## amorphous InGaZnO4 with a low mass density of 5.53 g cm⁻³, O atom (bonded to 1 In and 2 Ga; 2.75 Å from the defect) at an O vacancy holding one H (charge -1; as H on metal; the missing O was bonded to 2 In and 1 Ga; nearest metals In at 1.9 Å, Ga at 1.9 Å, In at 2.1 Å, Zn at 3.9 Å and Zn at 3.9 Å)
r²SCAN results
remark: such values missed their lab check; a learned potential made the glass; metals trap two of the electrons, and in HSE06 such forms are almost never as stable as charge +1
quadrupole coupling C_Q of ¹⁷O: 4.31 MHz
field-gradient asymmetry η: 0.80

## amorphous oxide of In and Ga in the atomic ratio 1:5, O atom (bonded to 3 Ga; 2.31 Å from the defect) at interstitial H (charge -1; as a hydroxyl; nearest metals Ga at 2.4 Å, Ga at 2.7 Å, In at 2.7 Å, Ga at 2.9 Å and Ga at 3.6 Å)
HSE06 on r2SCAN geometries results
remark: such values missed their lab check; a learned potential made the glass; metals trap two of the electrons, and in HSE06 such forms are almost never as stable as charge +1; includes a lasting rearrangement of the glass
quadrupole coupling C_Q of ¹⁷O: -4.81 MHz

## amorphous oxide of In and Ga in the atomic ratio 2:1, O atom (bonded to 2 In and 1 Ga at 1.85 to 2.25 Å), undefected host, quenched structure no. 2
r2SCAN with semicore states results
remark: such values missed their lab check; a learned potential made the glass
quadrupole coupling C_Q of ¹⁷O: -2.42 MHz

## a-InGaZnO (In:Ga:Zn = 2:2:1), O atom (bonded to 3 In and 1 Ga at 1.83 to 2.61 Å), undefected host, quenched structure no. 4
r²SCAN results
remark: such values missed their lab check; a learned potential made the glass; the sign means little, as η is near 1
quadrupole coupling C_Q of ¹⁷O: -2.71 MHz
field-gradient asymmetry η: 0.99

## a-InGaZnO (In:Ga:Zn = 1:2:1), O atom (bonded to 3 Ga; 3.26 Å from the defect) at an O vacancy (charge 0; the missing O was bonded to 2 Ga and 1 Zn; nearest metals Zn at 1.6 Å, Ga at 1.6 Å, Ga at 1.6 Å, Ga at 3.1 Å and Ga at 3.3 Å)
LAK on r2SCAN geometries results
remark: such values missed their lab check; a learned potential made the glass
quadrupole coupling C_Q of ¹⁷O: 5.38 MHz

## amorphous In2O3 (a-In2O3), O atom (bonded to 3 In; to 4 In without the defect; 2.72 Å from the defect) at interstitial H (charge -1; as a hydroxyl; nearest metals In at 2.6 Å, In at 2.7 Å, In at 2.7 Å, In at 2.8 Å and In at 2.9 Å)
r²SCAN results
remark: such values missed their lab check; a learned potential made the glass; it may ionize in a larger cell; metals trap two of the electrons, and in HSE06 such forms are almost never as stable as charge +1
quadrupole coupling C_Q of ¹⁷O: 3.81 MHz
field-gradient asymmetry η: 0.76

## amorphous Ga2O3 (a-Ga2O3), O atom (bonded to 3 Ga; 3.44 Å from the defect) at an O vacancy holding one H (charge +1; as H on metal; the missing O was bonded to 3 Ga; nearest metals Ga at 1.7 Å, Ga at 1.8 Å, Ga at 2.4 Å, Ga at 3.0 Å and Ga at 3.1 Å)
LAK on r2SCAN geometries results
remark: such values missed their lab check; a learned potential made the glass; includes a lasting rearrangement of the glass
quadrupole coupling C_Q of ¹⁷O: 3.42 MHz

## a-InGaZnO (In:Ga:Zn = 1:1:4), O atom (bonded to 1 Ga and 3 Zn at 1.87 to 2.09 Å), undefected host, quenched structure no. 3
r2SCAN with semicore states results
remark: such values missed their lab check; a learned potential made the glass
quadrupole coupling C_Q of ¹⁷O: 1.90 MHz

## a-InGaZnO (In:Ga:Zn = 3:1:1), O atom (bonded to 3 In and 1 Ga at 2.05 to 2.55 Å), undefected host, quenched structure no. 2
LAK on r2SCAN geometries results
remark: such values missed their lab check; a learned potential made the glass
quadrupole coupling C_Q of ¹⁷O: -1.34 MHz

## amorphous In-Zn oxide (In:Zn = 1:5), O atom (of a hydroxyl; neighbours Zn at 1.96 Å (which has 4 O), Zn at 1.97 Å (4 O); H at 0.967 Å; 0.97 Å from the defect) at interstitial H (charge -1; as a hydroxyl; nearest metals Zn at 2.4 Å, Zn at 2.4 Å, Zn at 2.6 Å, Zn at 2.8 Å and Zn at 2.9 Å)
r²SCAN results
remark: such values missed their lab check; a learned potential made the glass; it may ionize in a larger cell; metals trap two of the electrons, and in HSE06 such forms are almost never as stable as charge +1; includes a lasting rearrangement of the glass
quadrupole coupling C_Q of ¹⁷O: -6.98 MHz
field-gradient asymmetry η: 0.32

## a-InGaZnO (In:Ga:Zn = 1:3:2), O atom (bonded to 1 In, 1 Ga and 2 Zn; 2.91 Å from the defect) at interstitial H (charge -1; as a hydroxyl; nearest metals Ga at 2.4 Å, Zn at 2.7 Å, Ga at 2.9 Å, In at 3.1 Å and In at 3.2 Å)
HSE06 on r2SCAN geometries results
remark: such values missed their lab check; a learned potential made the glass; metals trap two of the electrons, and in HSE06 such forms are almost never as stable as charge +1; includes a lasting rearrangement of the glass
quadrupole coupling C_Q of ¹⁷O: -2.55 MHz

## a-InGaZnO (In:Ga:Zn = 4:1:1), O atom (bonded to 1 In, 1 Ga and 1 Zn; 3.31 Å from the defect) at an O vacancy (charge +2; the missing O was bonded to 3 In and 1 Ga; nearest metals Ga at 1.6 Å, In at 2.1 Å, In at 2.5 Å, In at 2.8 Å and In at 3.3 Å)
r²SCAN results
remark: such values missed their lab check; a learned potential made the glass
quadrupole coupling C_Q of ¹⁷O: 3.75 MHz
field-gradient asymmetry η: 0.66